Computed values

Crystal, Symmetry, Case, Method, Result
CaCuO2, P4/mmm, -2% uniaxial strain along [100], SevenNet-0 (machine-learned potential), "energy relative to the unstrained cell 2.978 meV/atom; uniaxial stress, positive in tension -4.047 GPa"
CdHgZn2S4, P-42m, +3.6% shear strain between [110] and [001], PET-OMAD-S (machine-learned potential), energy relative to the unstrained cell 3.035 meV/atom; shear stress 1.223 GPa
Be2C3, "Pnnm, no. 58", uniaxial [010] strain of +3.6%, DFT (r2SCAN), "energy relative to the unstrained cell 6.546 meV/atom; uniaxial stress, positive in tension 6.885 GPa"
Rb3Al2GaBi3H3, "R3, no. 146", uniaxial [1-100] strain of +1%, DFT (PBEsol), "energy relative to the unstrained cell 0.382 meV/atom; uniaxial stress, positive in tension 0.447 GPa"
PbB2SnO6, R-3, +2% uniaxial strain along [0001], DFT (r2SCAN), "energy relative to the unstrained cell 1.131 meV/atom; uniaxial stress, positive in tension 1.516 GPa"
Ga2Al3As3Sb2, "Imm2, no. 44", "+3% biaxial strain in (001), no Poisson relaxation", DFT (r2SCAN), "energy relative to the unstrained cell 19.70 meV/atom; mean in-plane stress, positive in tension 3.894 GPa"
Pb4CdSTe4, R-3m, -0.8% biaxial strain in the (0001) plane, DFT (r2SCAN), "energy relative to the unstrained cell 0.878 meV/atom; mean in-plane stress, positive in tension -0.559 GPa"
BaMgS2O8, "R-3, no. 148", +1.2% isotropic strain within the (10-10) plane, DFT (r2SCAN), "energy relative to the unstrained cell 1.229 meV/atom; mean in-plane stress, positive in tension 1.268 GPa"
TiO2-II, "Pbcn, no. 60", under +3.6% shear between [001] and [100], DFT (r2SCAN), energy relative to the unstrained cell 5.433 meV/atom; shear stress 4.723 GPa
Cs2K2Mg4SbAs3, "I4mm, no. 107", "+1.5% biaxial strain in (001), no Poisson relaxation", mBEEF, "energy relative to the unstrained cell 2.704 meV/atom; mean in-plane stress, positive in tension 0.948 GPa"
TiMoGeC3, "P3m1, no. 156", +1.6% isotropic strain within the (0001) plane, HISS, "energy relative to the unstrained cell 8.436 meV/atom; mean in-plane stress, positive in tension 6.622 GPa"
BeH2, "I-42d, no. 122", uniaxial [100] strain of -2.4%, DFT (r2SCAN), "energy relative to the unstrained cell 1.048 meV/atom; uniaxial stress, positive in tension -1.432 GPa"